MACE-MPA-0 (machine-learned potential) gives FeIrNi in #44 (remark: not the ground state) a G_VRH of 105.0 GPa, a modulus of elasticity (Hill average) of 273.2 GPa, a Poisson's ratio ν_H in the Hill approximation of 0.301, a polycrystalline longitudinal sound velocity of 5.216 km s⁻¹, an aggregate shear-wave velocity V_S of 2.783 km s⁻¹ and a Debye temperature Θ_D from the average sound velocity of 398.6 K.

PW91 gives K4InTaCl12 in #166 (remark: doubtful: it includes the strain energy of another functional's geometry) an enthalpy of formation of -1.65 eV atom⁻¹.

optB88-vdW predicts that TiNbAl6 in #65 has a DOS near E_F (about ±0.2 eV) of 0.332 states/eV per atom.

GGA-PBE gives Sc2AlN3 in #139 (uniaxial strain ε = +3% along [110]) a ΔE vs. the undeformed cell of 8.056 meV atom⁻¹ and a uniaxial stress (tension positive) of 7.856 GPa.

PBE+D3(BJ) predicts that InGa3Se4 in #156 (uniaxial strain ε = -1.5% along [11-20]) has a calculated min. direct gap of 0.676 eV.

rev-vdW-DF2 predicts that Si5Ge3Sn2 in #160 has a DOS near E_F (about ±0.2 eV) of 0.190 states/eV per atom.

HSE06@PBE predicts that MgCdZn2O4 in #156 (ordering with P3m1 symmetry, 40% of pairs unlike) has a calculated band gap of 1.91 eV.

PET-OMat-S (machine-learned potential) predicts that CdHgSSe in #156 has a lowest ω_opt(Γ) (< 0 if imaginary) of 28.43 cm⁻¹.